{"compound": "ditantalum silicide", "space_group": "I4/mcm", "method": "r2SCAN", "G-modulus [GPa]": 123.9, "Young's modulus [GPa]": 315}
{"compound": "Al2VO8As", "space_group": "C2", "method": "r²SCAN+U", "G-modulus [GPa]": 21.2, "Young's modulus [GPa]": 34.1}
{"compound": "Co3DyB2", "space_group": "P6/mmm", "method": "PBE", "G-modulus [GPa]": 125, "Young's modulus [GPa]": 313}
{"compound": "IrKS2", "space_group": "P6_3/mmc", "method": "r²SCAN+rVV10", "G-modulus [GPa]": 44, "Young's modulus [GPa]": 112}
{"compound": "LiNdS2", "space_group": "R-3m", "method": "PBE", "G-modulus [GPa]": 22, "Young's modulus [GPa]": 57}
{"compound": "TaPt3", "space_group": "Pm-3m", "method": "PBE", "G-modulus [GPa]": 65, "Young's modulus [GPa]": 180}
{"compound": "Fe8Mn2C", "space_group": "Cmmm", "method": "r2SCAN", "G-modulus [GPa]": 42, "Young's modulus [GPa]": 117}
{"compound": "VCo2Be", "space_group": "Fm-3m", "method": "r2SCAN", "G-modulus [GPa]": 125, "Young's modulus [GPa]": 312}
{"compound": "Au2GdSrGe2", "space_group": "P-3m1", "method": "r2SCAN", "G-modulus [GPa]": 34, "Young's modulus [GPa]": 88}
{"compound": "PdRuZr2", "space_group": "Fm-3m", "method": "PBE", "G-modulus [GPa]": 30, "Young's modulus [GPa]": 85}
{"compound": "tetragonal lithium metaborate", "method": "r2SCAN", "G-modulus [GPa]": 120.7, "Young's modulus [GPa]": 293}
{"compound": "brucite-type manganese hydroxide", "method": "r²SCAN+rVV10", "G-modulus [GPa]": 32, "Young's modulus [GPa]": 81}